Computed values

With HSE06, we obtain for N on O's site next to N on O's site in cubic Y2O3 (Ia-3) (charge -1, spin 1/2, about C2 symmetry, nucleus: O with 4 Y at 2.25 to 2.32 Å, 2.99 Å from the atom with the most spin, mean of 2 alike) (remark: this charge is never the stable one) a smallest-magnitude principal value of the ¹⁷O hyperfine tensor of -0.09 MHz, an intermediate-magnitude principal value of the ¹⁷O hyperfine tensor of -0.14 MHz, a largest-magnitude principal value of the ¹⁷O hyperfine tensor of -3.72 MHz and a core spin-polarisation contribution to A_iso(¹⁷O) of 0.83 MHz. Calculations on the adsorbed product of the step O-H* + ZrCp(NMe2)3 → O-Zr(C5H5)(NMe2)2* + HNMe2 on amorphous Ta₂O₅ bearing 4.7 OH groups per square nanometer (0.79 nm⁻² coverage) with r²SCAN on r²SCAN+rVV10 geometries (remark: one small patch, and a learned potential made the glass; the surface is metastable, as it has a lower form; the product may have lower forms) yield an adsorbate-induced vacuum level shift relative to the adsorbate-free surface of -0.47 eV. With HSE06, we obtain for Coᵢ–Ga(Si) in elemental silicon (charge 0, spin 1, about C3v symmetry, nucleus: Si with 4 Si at 2.34 to 2.39 Å and 1 Co at 2.45 Å, 2.45 Å from the atom with the most spin, mean of 3 alike) (remark: the isotropic part lacks core polarization) a ²⁹Si Fermi contact term of -6.09 MHz and an anisotropic part b of the silicon-29 hyperfine interaction (where A∥ = a + 2b) of 0.71 MHz. Calculations on HCOOH* → HCOO* + H* on Ru(0001) precovered with 5.9 CH₃/nm² (A = 1.02 nm²) with RPBE//rev-vdW-DF2 (remark: not checked against measurements) yield a surface reaction energy ΔE, each adsorbate in its own cell of -1.13 eV. Calculations on a Zn atom (bonded to 4 O at 1.91 to 2.11 Å) in amorphous Ga-Zn oxide (Ga:Zn = 1:1) (defect-free, quenched sample 5) with r2SCAN (remark: such values missed their lab check; a learned potential made the glass) yield a nuclear quadrupole coupling constant C_Q of ⁶⁷Zn of 33.3 MHz and an asymmetry η_Q of the quadrupole coupling tensor of 0.46. Calculations on the reaction AsH3(g) → AsH2* + H* (dissociative adsorption; AsH2 goes to the Al atom and H to the As atom) at two bonded surface atoms (bare Al and bare As) on clean (110) surface of GaAs (surface supercell of 1.35 nm²) with r²SCAN+rVV10 yield a product-state bond length of the newly formed As–Al bond of 2.45 Å and a product-state bond length of the newly formed H–As bond of 1.56 Å. With PBEsol + non-self-consistent spin-orbit coupling on rescaled r²SCAN geometries, we obtain for a freestanding 0.59-nm-thick (001)-oriented thin film of tantalum monoarsenide (I4₁md, no. 109) (4 atomic layers thick, inequivalent surfaces, Ta-terminated top covered by an ordered nitrogen overlayer at 8.4 atoms nm⁻², T = 300 K, current ∥ the less conductive in-plane ⟨100⟩ axis) (remark: not checked against measurements) a ballistic-limit G/W (chemical potential shift Δμ = -0.2 eV) of 4.43 G₀/nm, a ballistic-limit G/W (chemical potential shift Δμ = -0.1 eV) of 4.78 G₀/nm, a ballistic-limit G/W (chemical potential shift Δμ = +0.1 eV) of 3.51 G₀/nm and a ballistic-limit G/W (chemical potential shift Δμ = +0.2 eV) of 2.69 G₀/nm. Calculations on the gas-phase protolysis Ti(OH)3Cl + H2O → Ti(OH)4 + HCl with PW6B95-D3(BJ)//ωB97X-D3(BJ) (remark: the same calculation in ωB97M-V missed its lab check on activation energies; the saddle lies below the separated products) yield a singlet TS enthalpy relative to isolated reactants (T = 298 K) of 22.4 kJ mol⁻¹.